First-principles data

| compound | space group | system | method | remark | substitution energy [eV] |
|---|---|---|---|---|---|
| AlGa3N2P2 | Amm2, orthorhombic | mercury on the aluminum site (HgAl), 1-in-4 replacement | DFT (PBEsol) | doubtful | 2.78 |